Calculated properties

r²SCAN predicts that wurtzite-type AlN with magnesium substituted on 8.33% and silicon on 8.33% of the cation sites ((0001) film, -3% biaxial strain, Al<sub>40</sub>Mg<sub>4</sub>Si<sub>4</sub>N<sub>48</sub> SQS cell, homogeneous polarization switching via the h-BN-like structure) (remark: not checked against measurements) has a switching barrier of 664.9 meV per formula unit, an energy of the reversed state relative to the start, with the dopants left in place of 2.1 meV per formula unit and a spontaneous polarization (half the charge switched along c) of 149.5 μC/cm².
r²SCAN gives the vacancy-C pair (V<sub>P</sub>–C<sub>P</sub>) in InP (charge +2, atom: P with 4 In at 2.49 to 2.61 Å, 4.2 Å from the defect) a Bader charge of P (ground state) of -0.81 e and a change in the Bader charge of P (from the perfect crystal) of 0.01 e.
binary-encounter-Bethe (BEB) theory on G0W0 levels//ωB97X-D3(BJ) predicts that gaseous GeH2(OH) (name: dihydrido(hydroxo)germanium) (remark: not checked against measurements) has an electron-impact ionization rate coefficient (Maxwellian electrons, kT = 2 eV) of 2.4e-16 m³/s, an electron-impact ionization rate coefficient (Maxwellian electrons, kT = 3 eV) of 1.7e-15 m³/s, an electron-impact ionization rate coefficient (Maxwellian electrons, kT = 5 eV) of 9.8e-15 m³/s and an electron-impact ionization rate coefficient (Maxwellian electrons, kT = 10 eV) of 4.7e-14 m³/s.
DD-PBE0 on r2SCAN geometries gives amorphous ZrO<sub>2</sub> with one added Mo atom (q = +4, E<sub>F</sub> = E<sub>g</sub>/2 above the VBM, average of the lowest-energy sites of all cells) (remark: not checked against measurements; a learned potential made the glass) a solution energy (against a free Mo atom) of -6.54 eV.
r2SCAN+rVV10 gives the Ru(10-10) surface carrying 8.7 adsorbed chlorine atoms per nm², with no termination before adsorption (0.92 nm² slab cell) (remark: r2SCAN+rVV10's magnetism here may be an artefact) a mean Bader charge (added Cl bonded to 3 Ru) of -0.46 e and a mean Cl-Ru bond length (added Cl bonded to 3 Ru) of 2.479 Å.
rev-vdW-DF2 gives MoO<sub>3</sub> overlayer on Mo(111) (slab cell with a surface area of 1.2 nm²) a work function (0.8 per nm²) of 4.69 eV, a mean Bader charge per adsorbate (0.8 per nm²) of -1.41 e, a work function (1.7 per nm²) of 5.12 eV, a mean Bader charge per adsorbate (1.7 per nm²) of -1.66 e, a work function (2.5 per nm²) of 5.50 eV and a mean Bader charge per adsorbate (2.5 per nm²) of -1.56 e.
HSE06 gives substitutional F on the O site in amorphous Ga-Zn-O (Ga:Zn = 1:1) (average over 3 sites with 1 Ga and 3 Zn in the first shell of the replaced oxygen) (remark: a learned potential made the glass; not checked against measurements) a Fermi level, counted upwards from the conduction band minimum, at which the ion takes two electrons and parts into a neutral O vacancy and a distant ion (charge +1) of 0.21 eV.
HSE06 on r2SCAN geometries predicts that a Ga atom (neighbours O at 1.82, 1.83 and 1.84 Å; nearest metal Zn at 2.82 Å; 1.81 Å from the defect) with the most spin in its sphere at an O vacancy with one H 3.4 Å away (charge 0; as H on metal; the missing O was bonded to 1 Ga and 3 Zn; the metals nearest to the vacant site are Zn at 1.8 Å, Ga at 1.8 Å, Zn at 2.9 Å, Zn at 3.4 Å and Zn at 3.4 Å) in amorphous indium gallium zinc oxide with an atomic ratio of In:Ga:Zn = 1:1:2 (remark: a learned potential made the glass; this form is never the stable one in HSE06) has a net s spin on the atom (in its PAW sphere) of 0.054 electrons, a net p spin on the atom (in its PAW sphere) of 0.087 electrons and a net d spin on the atom (in its PAW sphere) of 0.016 electrons.
r²SCAN gives Ag at the Σ3 (111)[1-10] symmetric tilt grain boundary in bcc W (most stable site, one solute atom per 0.70 nm²) a shortest Ag-W distance from the solute of 2.90 Å, a Bader charge of the Ag solute of -0.43 e and a Voronoi volume of the Ag solute of 19.4 Å³.
DD-RSH-CAM predicts that W incorporated on the C sublattice (W<sub>C</sub>) in Si<sub>2</sub>CN<sub>4</sub> in No. 41 (remark: spin-orbit coupling matters here, and is left out; less sure for a partly filled d or f shell; the carriers may be the host's own; a charge may not be stable) has a transition level above valence band (-2/-3) of 5.87 eV, a transition level below conduction band (-2/-3) of 1.59 eV, a transition level above valence band (-3/-4) of 6.95 eV and a transition level below conduction band (-3/-4) of 0.50 eV.
LAK on r2SCAN geometries gives a Ga atom (with a share of the trapped electrons; neighbours O at 1.93, 1.96 and 2.00 Å; nearest metal In at 2.80 Å; 1.57 Å from the defect) at an O vacancy (charge 0; the missing O was bonded to 3 In and 1 Ga; nearest metals Ga at 1.6 Å, In at 2.1 Å, In at 2.6 Å, In at 2.6 Å and Ga at 3.6 Å) in amorphous In-Ga oxide (In:Ga = 1:1) (remark: such values missed their lab check; a learned potential made the glass; the sign means little, as η is near 1) a quadrupole coupling C_Q of ⁷¹Ga of -17.3 MHz and a field-gradient asymmetry η of 0.87.
HSE06 on r2SCAN geometries gives an In atom (bonded to 5 O at 2.07 to 2.26 Å) in amorphous In-Zn mixed oxide with a molar In-to-Zn ratio of 2:1 (melt-quench model no. 4, without defects) (remark: such values missed their lab check, which had only other elements; a learned potential made the glass; the sign means little, as η is near 1) a quadrupole coupling C_Q of ¹¹⁵In of 248 MHz.
HSE06 on r2SCAN+rVV10 geometries predicts that layered hexagonal Al<sub>0.75</sub>Sc<sub>0.25</sub>N (layers constrained to be planar) co-doped with 2.08% Be on the cation sublattice and 2.08% O on the anion sublattice (zero external stress, random alloy modelled by one Al<sub>35</sub>Sc<sub>12</sub>BeN<sub>47</sub>O SQS) (remark: not checked against measurements) has an energy relative to the wurtzite phase of 115.9 meV per formula unit.
PW6B95-D3(BJ)//ωB97X-D3(BJ) predicts that the reactant complex of the gas-phase ligand exchange NiCp(NO) + AlH3 → NiH(NO) + AlH2Cp (spin multiplicity 1) (remark: not checked against measurements; spin-contaminated) has an enthalpy at 298 K relative to the separated reactants of -29.3 kJ/mol.
HSE06 predicts that polar orthorhombic (Pca21) Hf0.5Zr0.5O2 with Ba on 6.25% of the cation sites and W on 6.25% of the cation sites (stress-free, one quasi-random Hf14Zr14Ba2W2O64 cell) (remark: not checked against measurements) has a calculated band gap (counting any defect levels) of 4.11 eV.
collision theory for hard spheres 5 Å across gives the gas-phase oxidative addition Ru(dmbd)(CO)2 + GeH4 → RuH(GeH3)(dmbd)(CO)2 (dmbd: 2,3-dimethylbutadiene) (remark: not checked against measurements; no saddle was found, and the real rate may be far lower; may be far slower at low pressure) a log10 of an upper bound on the rate constant in cm³ molecule⁻¹ s⁻¹ (100 °C, high-pressure limit) of -9.5, a log10 of an upper bound on the rate constant in cm³ molecule⁻¹ s⁻¹ (200 °C, high-pressure limit) of -9.5, a log10 of an upper bound on the rate constant in cm³ molecule⁻¹ s⁻¹ (300 °C, high-pressure limit) of -9.4 and a log10 of an upper bound on the rate constant in cm³ molecule⁻¹ s⁻¹ (400 °C, high-pressure limit) of -9.4.
DD-r2SCAN predicts that the Ni-In pair (Ni<sub>i</sub>–In<sub>Si</sub>) in Si (N↑ − N↓ equivalent to 0 μB at q = +1 and 1 μB at q = 0) (remark: such values missed their lab check) has a vertical emission energy if radiative (electron capture at charge +1) of 0.92 eV, a vertical photoionization energy (electron release from charge 0) of 1.08 eV, a vertical emission energy if radiative (hole capture at charge 0) of 0.07 eV and a vertical photoionization energy (hole release from charge +1) of 0.22 eV.
r²SCAN gives Cu_Al at the Sb core of the 30° Shockley partial dislocation in AlSb in No. 216 (Burgers vector 1/6⟨112⟩, line along ⟨110⟩, glide plane (111), core structure: glide set, with its core atoms paired along the line, one defect per 17.5 Å of line) (remark: this method missed its lab check in Si; includes the potential of a charged line, which depends on the cell) a binding energy to the dislocation (positive if they attract, charge -2) of 0.59 eV and a binding energy to the dislocation (positive if they attract, charge -1) of 0.72 eV.
r2SCAN+rVV10//rev-vdW-DF2 predicts that SiH3SiH2 adsorbed on Si-terminated tetragonal MoSi2(112) precovered with 3.6 (Cp) per nm² (1.65 nm² cell) (remark: the same calculation in rev-vdW-DF2 missed its lab check on clean surfaces; the search may have missed a lower arrangement of the layer) has a formation energy (against SiH4(g) and H2(g)) of 0.08 eV.
HSE06 gives the Ta-Sn pair (Ta<sub>Hf</sub>–Sn<sub>Hf</sub>) in baddeleyite-type HfO<sub>2</sub> (charge 0, spin 1/2, about C1 symmetry, nucleus: O with 2 Hf at 2.02 to 2.10 Å and 1 Sn at 2.08 Å, 2.08 Å from the atom with the most spin) (remark: this charge is never the stable one) a principal ¹⁷O hyperfine value (smallest in size) of -58.3 MHz, a principal ¹⁷O hyperfine value (middle in size) of -58.6 MHz, a principal ¹⁷O hyperfine value (largest in size) of -86.6 MHz and a core-polarization part of the isotropic ¹⁷O hyperfine coupling of 6.76 MHz.
ωB97X-D3(BJ) predicts that the gas-phase protolysis Ni(acac)2 + (CH3)3CNH2 → Ni((CH3)3CNH)(acac) + Hacac (Hacac: acetylacetone (enol), acac: acetylacetonate) has a H-N distance (reacting bond in the second reactant) of 1.02 Å and a H-N Mayer bond order (reacting bond in the second reactant) of 0.99.
r2SCAN+rVV10 predicts that 2H-MoTe2 (P63/mmc) with Br on 1% of the Te sites (2.6×10²⁰ cm⁻³) (bulk layered crystal, periodic array of neutral dopants, at the undoped r2SCAN+rVV10 lattice, site symmetry m) (remark: not checked against measurements; another form is close in energy, and other methods may prefer it) has a mean linear lattice strain if the cell were freed of -0.009 %, a lattice strain along c if the cell were freed of -0.045 %, a lattice strain perpendicular to c if the cell were freed of 0.009 %, a linear lattice strain per dopant density of -0.34 Å³ and a calculated change in the band gap from the dopants' lattice strain alone of -0.003 eV.
optB88-vdW on rev-vdW-DF2 geometries gives an ordered monolayer of the phosphonic acid C6H7O3P (R-PO(OH)2 → RPO3* + H2, R = phenyl) on clean RuAl(110) surface (coverage 3.19 molecules nm⁻², 2 per surface cell) (remark: this kind of calculation missed its lab check; r2SCAN+rVV10's magnetism here may be an artefact; such changes were mostly too negative; noisy by about 0.05 eV; the molecules pull a cation off the surface, and may etch it) a change in work function on coating of -1.52 eV.
r²SCAN predicts that Mn incorporated on the Si sublattice (Mn<sub>Si</sub>) in zircon (ZrSiO<sub>4</sub>) has a Bader charge of the Mn atom (defect charge +2) of 2.05 e, a Bader charge of the Mn atom (defect charge +1) of 2.01 e, a Bader charge of the Mn atom (defect charge 0) of 1.90 e, a Bader charge of the Mn atom (defect charge -1) of 1.74 e and a Bader charge of the Mn atom (defect charge -2) of 1.48 e.
HSE06-D3(BJ)//r2SCAN+rVV10 with a ωB97M-V cluster correction predicts that the etch step (*Ge)2(*GeF)GeF + MeOH(g) → (*Ge)2(*GeF)Ge(OCH3) + HF(g) (MeOH replacing F) on germanium (100) surface in the 2×1 reconstruction with one fluorine atom at each end of every dimer (A<sub>cell</sub> = 1.28 nm²) (remark: not checked against measurements) has an adsorption energy before reaction (negative if bound) of -0.69 eV, a reaction energy (from the separated reactants to the separated products) of -0.02 eV, a reaction energy (from the separated reactants to the adsorbed products, before desorption) of -0.60 eV and a desorption energy of the gaseous product of 0.58 eV.
r2SCAN+rVV10 predicts that the band of the Al-O stretch of OH bonded to Al and Hf (mixed with the Hf-O stretch of OH bonded to Al and Hf; Hf-O stretch of OH bonded to Hf and Si; one mode per cell) at the reacting site after the step Hf-O-H* + AlMe3 → Hf-O-AlMe2* + CH4 (earlier: HfCl4 binds at O-H and loses Cl as HCl, then H2O replaces the grafted group's Cl with OH, releasing HCl (three times)) on α-cristobalite SiO<sub>2</sub>(101) with a single-silanol density of 4.9 nm⁻² (1.6 nm² per periodic cell) (remark: the product may have lower forms) has a mean length of the stretching bonds of 1.907 Å and a Cartesian force constant between the bond's two atoms (along the bond) of 5.8 eV/Å².
r²SCAN gives a Cl interstitial defect (Cl<sub>i</sub>) in PtAl<sub>2</sub> in No. 225 (most stable site, Cl replaces Pt and kicks it off its lattice site, Cl bonded to 8 Al, displaced Pt off-lattice) a Bader charge of Cl of -1.09 e and a Bader volume of Cl of 24.7 Å³.
r²SCAN predicts that a Zn atom (neighbours O at 1.97, 1.98 and 2.01 Å; H at 1.64 Å; nearest metal Zn at 2.93 Å; 1.64 Å from the defect) at an O vacancy holding one H (charge -1; as H on metal; the missing O was bonded to 2 In and 2 Zn; nearest metals Zn at 1.8 Å, Zn at 2.0 Å, In at 2.3 Å, In at 2.7 Å and Zn at 3.4 Å) in amorphous In-Zn mixed oxide with a molar In-to-Zn ratio of 1:5 (remark: such values missed their lab check; a learned potential made the glass; it may ionize in a larger cell; metals trap two of the electrons, and in HSE06 such forms are almost never as stable as charge +1) has a quadrupole coupling C_Q of ⁶⁷Zn of -8.6 MHz and a field-gradient asymmetry η of 0.34.
optB88-vdW//rev-vdW-DF2 gives Ir(C2H4)2Cp adsorbed on Ir(111) precovered with 5.0 O per nm² (1.61 nm² cell) (remark: the same calculation in rev-vdW-DF2 missed its lab check on clean surfaces) a formation energy (against Ir(C2H4)2Cp(g)) of -1.20 eV and a change in adsorption energy from the clean surface (positive if weaker) of -0.08 eV.
r2SCAN+rVV10 gives the reaction Si-Si + HCl → Si-Cl + H-Si of one molecule with one Si-Si bond in hydrogenated amorphous silicon, with 10% H (modelled as H12Si108) (at one 2.41 Å bond picked as typical, with the attacked Si bonded to 4 Si, and the leaving Si to 4 Si at angles of 90°, 107° and 118° to the bond, in the product) (remark: a learned potential made the glass) a distance from the attacked Si to the leaving Si of 3.52 Å, a distance from the attacked Si to the molecule's Cl of 2.11 Å, a distance from the molecule's Cl to the transferred H of 4.47 Å and a distance from the leaving Si to the transferred H of 1.51 Å.
r2SCAN+rVV10 predicts that a near-interface Si dangling bond with two Si and one Ge back-bonds in the HfO<sub>2</sub>/SiO<sub>2</sub>/Si-strained Si<sub>0.75</sub>Ge<sub>0.25</sub>(001) stack (0.4 Å into the Si0.75Ge0.25 from interface 1, the upper (001) face of Si0.75Ge0.25 against SiO2, total charge 0, reaction: Si-H + H′2 → Si-H′ + HH′) (remark: one path at one site in one model; more than one step, with one saddle converged; the same calculation in HSE06 missed its lab check) has a forward barrier of 2.73 eV and a reverse barrier of 2.39 eV.
r²SCAN predicts that a near-interface Ge dangling bond (three O neighbours) with an extra F, GeO<sub>2</sub> on Ge(111) (within non-crystalline GeO<sub>2</sub>, 5.9 Å from interface no. 2) (remark: one site in one model; its depth differs with its charge; the site was built around H, so may be tight; a lower structure may be missing; not checked against measurements) has a passivation reaction energy (negative if exothermic) exchanging atoms with F2 molecules (Fermi level at mid-gap of Ge) of -4.46 eV and a passivation reaction energy (negative if exothermic) from HF, releasing 1/2 H2 (Fermi level at mid-gap of Ge) of -1.64 eV.